DFT results

PBEsol predicts that YSc2InN4 in Pmm2 (+2% biaxial strain in the (001) plane, other dimensions held) has a ⟨d_NN⟩ of 2.290 Å, a minimum first-shell distance around Y of 2.364 Å and a maximum first-shell Y–neighbour separation r_max of 2.405 Å.